Simulation summary

With DFT-r2SCAN, we obtain for a regular Zr-O bond near the interface of orthorhombic Hf0.5Zr0.5O2(100) on amorphous SiO2 (0.6 Å into the orthorhombic Hf0.5Zr0.5O2 from interface 1, total charge 0, reaction: Zr-O + H2O → Zr-OH + H-O) (remark: one path at one site in one model; not checked against measurements) a reaction energy (final less initial state) of -0.37 eV. Calculations on an O vacancy near the interface of nitrided SiO2 on the polar faces of 4H-SiC (5.6 Å into the amorphous SiO2 from interface 1, the Si face, (0001), of 4H-SiC against nitrided SiO2, total charge 0, reaction: Si-Si + HF → Si-F + H-Si) with DFT-r2SCAN (remark: one path at one site in one model; may include a change elsewhere in the stack; not checked against measurements) yield a reaction energy (final less initial state) of -2.67 eV. Calculations on a regular Hf-O bond near the interface of HfO2/nitrided SiO2 on Si(001) (1.1 Å into the amorphous SiO2 from interface 2, the first interface of SiO2 with HfO2, total charge 0, reaction: Hf-O + HF → Hf-F + H-O) with DFT-HSE06 (remark: one path at one site in one model; may include a change elsewhere in the stack; not checked against measurements) yield a reaction energy (final less initial state) of 1.78 eV. With HISS, we obtain for an O-vacancy defect close to the Al2O3-on-GaAs(001) interface (GaAs termination: As) (2.2 Å into the amorphous Al2O3 from interface 1, the upper As-terminated (001) face of GaAs against Al2O3, total charge +1, reaction: H in the O vacancy → the vacancy + H on a nearby anion) (remark: one path at one site in one model; an end point may not be fully relaxed; not checked against measurements) a reaction energy (final less initial state) of 1.76 eV. With HISS, we obtain for a regular Si-Ge bond near the interface of SiO2 on Ge(001) (0.2 Å into the amorphous SiO2 from interface 2, total charge +1, reaction: Si-H-Ge → Si-Ge + H on a nearby anion) (remark: one path at one site in one model; an end point may not be fully relaxed; the path dips below its end; the products have a lower arrangement; not checked against measurements) a reaction energy (final less initial state) of 0.34 eV. Calculations on oxygen vacancy near the a-La2O3/a-SiO2 interface (1.2 Å into the amorphous SiO2 from interface 1, total charge 0, reaction: Si-Si + H2O → Si-OH + H-Si) with r2SCAN+rVV10 (remark: one path at one site in one model; the reactants have a lower arrangement; not checked against measurements) yield a reaction energy (final less initial state) of -1.48 eV. Calculations on a regular In-O bond in the near-interface region of Al2O3 on the cation-terminated (001) surface of In0.5Ga0.5As (0.5 Å into the amorphous Al2O3 from interface 1, the upper cation-terminated (001) face of In0.5Ga0.5As against Al2O3, total charge 0, reaction: among the atoms of In-O + HF, a step that breaks In-O and F-H and forms O-H) with DFT-r2SCAN (remark: one path at one site in one model; not checked against measurements) yield a reaction energy (final less initial state) of -1.08 eV. With HISS, we obtain for an intact Si–O bond near the interface between Si4O5N2 and Si(001) (1.4 Å into the amorphous Si4O5N2 from interface 1, total charge 0, reaction: among the atoms of Si-O + H2, a step that breaks H-H and forms Si-H and O-H) (remark: one path at one site in one model; the products have a lower arrangement; not checked against measurements) a reaction energy (final less initial state) of 1.53 eV.